Compound & Space group & Theory & Enthalpy of formation [eV atom⁻¹] \\
\hline
Ba2Ru7O18 & P-1 & DFT (r2SCAN) & -1.51 \\